Computed values

| Formula | Space group | System | Method | Remark | Result |
|---|---|---|---|---|---|
| scandium tin bromide (Sc2Sn3Br12) | R3c | indium incorporated on the tin sublattice | r2SCAN+rVV10, against HSE06's band edges | - | defect's deepest level, from the nearer band edge 1.52 eV; defect's donor level, below the conduction-band bottom 2.04 eV; defect's acceptor level, above the valence-band top 1.52 eV |
| R-Nb2O5 | C2/m | interstitial Co | r2SCAN, against HSE06's band edges | - | defect's deepest level, from the nearer band edge 1.51 eV |
| CuAu2TaTe4 | Pma2 | interstitial H | r2SCAN+rVV10, against HSE06's band edges | - | defect's deepest level, from the nearer band edge 0.42 eV; defect's donor level, below the conduction-band bottom 1.17 eV; defect's acceptor level, above the valence-band top 0.42 eV; formation energy of interstitial H⁺ at the valence-band top 1.37 eV |
| ZnInAl2AsSe4 | P1 | nitrogen incorporated on the selenium sublattice | r2SCAN+rVV10, against HSE06's band edges | - | defect's deepest level, from the nearer band edge 0.52 eV; N's acceptor level above the valence-band top 0.52 eV |
| Sr3SiO | Pnma | hydrogen interstitial | r2SCAN+rVV10, against HSE06's band edges | - | defect's deepest level, from the nearer band edge 0.13 eV; defect's donor level, below the conduction-band bottom 0.13 eV; defect's acceptor level, above the valence-band top 0.58 eV; formation energy of interstitial H⁺ at the valence-band top 0.37 eV |
| Cu4TiS4 | I-42m | P on S's site | r2SCAN, against HSE06's band edges | - | defect's deepest level, from the nearer band edge 0.96 eV; defect's acceptor level, above the valence-band top 0.96 eV; defect's classical barrier to capture 0.95 eV; peak energy of the acceptor's emission 1.16 eV |
| Cd2ZnTe2Se | Cmc2_1 | sodium incorporated on the cadmium sublattice | a hydrogen-like model (on r2SCAN+rVV10's band mass) | a hydrogen-like estimate | defect's deepest level, from the nearer band edge 0.06 eV; defect's acceptor level, above the valence-band top 0.06 eV |
| BeSnAsP | Cc | gallium incorporated on the tin sublattice | a hydrogen-like model (on r2SCAN's band mass) | a hydrogen-like estimate | defect's deepest level, from the nearer band edge 0.03 eV; Ga's acceptor level above the valence-band top 0.03 eV |
| magnesium cadmium telluride (Mg2CdTe3) | Cc | lithium incorporated on the magnesium sublattice | r2SCAN+rVV10, against HSE06's band edges | - | defect's deepest level, from the nearer band edge 0.51 eV; defect's acceptor level, above the valence-band top 0.51 eV |
| (CH4)8(CS2) | C2 | boron incorporated on the carbon sublattice | r2SCAN+rVV10, against HSE06's band edges | - | defect's deepest level, from the nearer band edge 2.23 eV; defect's acceptor level, above the valence-band top 2.32 eV; defect's classical barrier to capture 11.89 eV; peak energy of the acceptor's emission 2.21 eV |
| In2SeS2 | R3m | chlorine incorporated on the sulfur sublattice | a hydrogen-like model (on r2SCAN+rVV10's band mass) | a hydrogen-like estimate | defect's deepest level, from the nearer band edge 0.02 eV; dopant donor level below the conduction-band bottom 0.02 eV |
| 24R-SiC | - | boron incorporated on the silicon sublattice | r2SCAN, against HSE06's band edges | - | defect's deepest level, from the nearer band edge 0.40 eV; defect's acceptor level, above the valence-band top 0.40 eV |
| silver cadmium indium selenide (AgCdInSe3) | Cm | hydrogen interstitial | a hydrogen-like model (on r2SCAN+rVV10's band mass) | a hydrogen-like estimate | defect's deepest level, from the nearer band edge 0.01 eV; defect's donor level, below the conduction-band bottom 0.01 eV |
| barium oxide (BaO3) | Aea2 | cesium incorporated on the barium sublattice | r2SCAN, against HSE06's band edges | - | defect's deepest level, from the nearer band edge 1.48 eV; dopant acceptor level above the valence-band top 1.48 eV |
| K3AgSn3Se8 | P4/nbm | interstitial H | r2SCAN+rVV10, against HSE06's band edges | - | defect's deepest level, from the nearer band edge 0.82 eV; defect's donor level, below the conduction-band bottom 0.82 eV |
| BAs | P6_3mc | hydrogen interstitial | r2SCAN+rVV10, against HSE06's band edges | - | defect's deepest level, from the nearer band edge 0.92 eV; defect's donor level, below the conduction-band bottom 1.26 eV; defect's acceptor level, above the valence-band top 0.92 eV; formation energy of interstitial H⁺ at the valence-band top 2.44 eV |
| Be2Ge2AsP3 | C2 | boron incorporated on the germanium sublattice | a hydrogen-like model (on r2SCAN's band mass) | a hydrogen-like estimate | defect's deepest level, from the nearer band edge 0.04 eV; B's acceptor level above the valence-band top 0.04 eV |
| silver indium aluminum oxide (Ag2InAlO4) | P-3m1 | cadmium incorporated on the indium sublattice | r2SCAN, against HSE06's band edges | - | defect's deepest level, from the nearer band edge 0.19 eV; dopant acceptor level above the valence-band top 0.19 eV |
| Bi7As9O24 | P1 | germanium incorporated on the arsenic sublattice | r2SCAN+rVV10, against HSE06's band edges | - | defect's deepest level, from the nearer band edge 1.55 eV; defect's donor level, below the conduction-band bottom 2.27 eV; defect's acceptor level, above the valence-band top 1.55 eV |
| Cu3Be2B3Te8 | Pc | interstitial H | a hydrogen-like model (on r2SCAN+rVV10's band mass) | a hydrogen-like estimate | defect's deepest level, from the nearer band edge 0.05 eV; defect's acceptor level, above the valence-band top 0.05 eV |
| bixbyite In2O3 | - | zinc incorporated on the indium sublattice | r2SCAN, against HSE06's band edges | - | defect's deepest level, from the nearer band edge 1.18 eV; dopant acceptor level above the valence-band top 1.18 eV |
| MgZnGeSeBrCl3 | Pm | sulfur incorporated on the chlorine sublattice | r2SCAN+rVV10, against HSE06's band edges | relaxed again to a c axis 7% shorter than its try's | defect's deepest level, from the nearer band edge 1.07 eV; dopant acceptor level above the valence-band top 1.07 eV |
| Zn5Te4Se | P21 | Sb on Te's site | r2SCAN, against HSE06's band edges | - | defect's deepest level, from the nearer band edge 0.52 eV; defect's acceptor level, above the valence-band top 0.52 eV; defect's classical barrier to capture 2.68 eV; peak energy of the acceptor's emission 1.51 eV |
| gallium aluminum antimonide (GaAl6Sb7) | R3 | hydrogen interstitial | r2SCAN+rVV10, against HSE06's band edges | - | defect's deepest level, from the nearer band edge 0.56 eV; defect's donor level, below the conduction-band bottom 1.14 eV; defect's acceptor level, above the valence-band top 0.56 eV; formation energy of interstitial H⁺ at the valence-band top 1.37 eV |